Crystal; Space group; Case; Functional; Remark; Result
polar orthorhombic hafnium oxide; Pca21, no. 29; zirconium-aluminum pair (Zr_{Hf}–Al_{Hf}); HSE06; "the host may rearrange around Al_Hf–Zr_Hf(+2); shallow levels aren't counted"; most positive stable charge state 2 e
3C-SiC; F-43m; B on C's site next to B on Si's site; HSE06; shallow levels aren't counted; "most positive stable charge state 1 e; most negative stable charge state -2 e"
gallium nitride; -; cadmium-arsenic pair (Cd_{Ga}–As_{N}); HSE06; "As_N–Cd_Ga(+3) can rearrange into a lower defect; As_N–Cd_Ga can rearrange into a lower defect; shallow levels aren't counted"; most positive stable charge state 3 e
silicon; -; zinc-carbon pair (Zn_{Si}–C_{Si}); HSE06; shallow levels aren't counted; "most positive stable charge state 0 e; most negative stable charge state -2 e"
aluminum nitride; -; yttrium-boron pair (Y_{Al}–B_{Al}); HSE06; shallow levels aren't counted; "most positive stable charge state 1 e; most negative stable charge state -1 e"